## SbSeCl [#156]
r2SCAN+D4 results
net moment: 0.00 μB/atom

## ThHf$_7$C$_8$(100) surface [#225]
r²SCAN results
adsorption energy of whole CH4 in r2SCAN: -0.11 eV

## RaSnO$_3$ [#194]
r2SCAN+rVV10 results
energy of formation: -2.46 eV/atom

## Cu$_{23}$O$_{12}$ [#164]
r²SCAN results
energy of formation: -0.48 eV/atom

## GeTeO4 [P21/m]
r2SCAN+D4 results
density: 5.08 g/cm³
energy above competing phases: 81 meV/atom

## ThRu3 [R-3m]
r²SCAN results
mean surface energy of the equilibrium shape: 1.98 J/m²
share of the equilibrium shape on its main form of face: 18 %
flatness of the equilibrium shape: 1.05
elongation of the equilibrium shape: 1
sphericity of the equilibrium shape: 0.97
formation energy of a 5 nm particle: 0.089 eV per atom

## Ti$_4$Fe$_3$Co [#166]
r²SCAN results
density: 6.65 g/cm³
energy above competing phases: 7 meV/atom
cohesive energy: 4.95 eV/atom
states at Fermi level: 0.35 per eV per atom

## InAl4N5 [I-4]
r²SCAN results
density: 4.30 g/cm³
energy above competing phases: 54 meV/atom
cohesive energy: 5.34 eV/atom